r²SCAN+rVV10 predicts that a free-standing (101) film of 8 cation layers cut from non-polar orthorhombic (Pbcn) Hf0.5Zr0.5O2 (indexed on a 4.9 × 5.7 × 5.2 Å cell, Hf and Zr in alternate planes, with 2 H2O taken up on each face per 41 Å² cell) (remark: not checked against measurements; it may have no barrier to the lower form; sensitive to the arrangement of H; only metastable) has a magnitude of the difference between its faces' vacuum levels of 0.12 eV.